DFT results

## an isolated pair of neutral Sc and Zn atoms, lowest electronic state found, head-on collision, by centre-of-mass energy
scalar-relativistic r2SCAN results
remark: not checked against measurements
r_min at 1 eV: 2.068 Å
r_min at 3 eV: 1.843 Å
r_min at 10 eV: 1.534 Å
r_min at 30 eV: 1.248 Å
r_min at 100 eV: 0.964 Å
r_min at 300 eV: 0.724 Å

## an isolated pair of neutral Mn and Os atoms, lowest electronic state found, head-on collision, by centre-of-mass energy
scalar-relativistic CCSD(T) results
remark: not checked against measurements; lacks spin-orbit coupling, which matters here; less sure, as one determinant describes the pair poorly
r_min at 3 eV: 1.657 Å
r_min at 10 eV: 1.465 Å

## isolated neutral Li–Fe diatomic system, lowest electronic state found, head-on collision, by centre-of-mass energy
scalar-relativistic ωB97M-V results
remark: not checked against measurements
r_min at 1000 eV: 0.2593 Å
r_min at 3000 eV: 0.1491 Å

## isolated neutral Ti–Te diatomic system, lowest electronic state found, head-on collision, by centre-of-mass energy
scalar-relativistic r2SCAN results
remark: not checked against measurements; r2SCAN's free Ti atom has a configuration that isn't the lowest in CCSD(T)
r_min at 1 eV: 1.891 Å
r_min at 3 eV: 1.821 Å
r_min at 10 eV: 1.660 Å
r_min at 30 eV: 1.430 Å
r_min at 100 eV: 1.137 Å